First-principles data

The etch step (*Si)GeH3 + H2O(g) → *SiH + GeH3(OH)(g) (H2O breaking the last Ge-Si back bond) on Si(111), with one H on each top Si atom (1.15 nm² cell) was studied in rev-vdW-DF2//r²SCAN+rVV10 (remark: not checked against measurements), where its reactant adsorption energy (negative if bound) equals -0.11 eV, its ΔE_rxn with reactants and products at infinite separation equals 0.41 eV, its reaction energy before product desorption (relative to isolated reactants) equals 0.20 eV and its energy required to desorb the volatile reaction product equals 0.21 eV.
Within rev-vdW-DF2//r²SCAN+rVV10, the reaction Y-O-H* + Hf(NMe2)4 → Y-O-Hf(NMe2)3* + HNMe2 (next cycle's ligand exchange; following O-H* + YCp3 → O-Y(C5H5)2* + CpH and then O-Y(C5H5)2* + H2O → O-Y(C5H5)(OH)* + CpH and then O-Y(C5H5)(OH)* + H2O → O-Y(OH)2* + CpH; the grafted Y is bonded to three O and one OH of the surface) on α-cristobalite SiO2(101) with 4.9 single silanols per nm² (1.63 nm² cell) (remark: not checked against measurements; a surface group had already gained or lost an atom, unlike in the equation; the reference surface relaxed to a lower form; the starting fragment isn't quite the equation's) is found to have an adsorption energy before reaction (negative if bound) of -1.43 eV and an energy of the adsorbed products relative to the separated reactants, before desorption of -2.15 eV.